SiOCH model surface of methylated a-SiO2 (2.8 Si-CH3/nm², 1.4 OH/nm²), pentakis(dimethylamido)tantalum adsorbed, simulation cell cross-section 1.45 nm² by transition-state theory on rev-vdW-DF2//r2SCAN+rVV10 (remark: not checked against measurements; one patch of a glass that a learned potential made; the slab may have a lower form) => Arrhenius activation energy of molecular desorption (250 °C) 0.76 eV, log10 of the rate constant of molecular desorption in s⁻¹ (150 °C) 10.6, log10 of the rate constant of molecular desorption in s⁻¹ (250 °C) 12.3
amorphous Si3N4 with 4.3 NH2 and 4.3 NH per nm², H2O adsorbed on a full inhibitor layer of HCOOH (bound by HCOOH + NH2* → CHO2* + NH3; 4.3 per nm²), 1.16 nm² cell by transition-state theory on optB88-vdW//r2SCAN+rVV10 (remark: r2SCAN+rVV10 missed its lab check on layers' densities and losses; one patch of a glass that a learned potential made; the slab has a lower form) => Arrhenius activation energy of molecular desorption (250 °C) 0.39 eV, log10 of the rate constant of molecular desorption in s⁻¹ (150 °C) 10.9, log10 of the rate constant of molecular desorption in s⁻¹ (250 °C) 11.8, log10 of the rate constant of molecular desorption in s⁻¹ (350 °C) 12.4, log10 of the rate constant of molecular desorption in s⁻¹ (450 °C) 12.8